{"compound": "V3O5", "space_group": "P2/c, no. 13", "method": "DFT-HSE06", "total magnetic moment per atom [Bohr magnetons per atom]": 0.38}
{"compound": "Ga4GeSb2Se", "space_group": "I-42m, no. 121", "method": "DFT-r2SCAN", "crystal density [g/cm^3]": 5.31, "energy above the lowest-energy combination of other phases [meV atom⁻¹]": 27, "energy of cohesion [eV/atom]": 3.12}
{"compound": "hexagonal LiZnSb", "space_group": "P63mc", "method": "DFT-HSE06", "computed band gap Eg [eV]": 1.03}
{"compound": "O1-NiO2", "space_group": "P-3m1, no. 164", "method": "G0W0 from r2SCAN, before the exciton", "computed G0W0 band gap without excitonic effects [eV]": 1.89}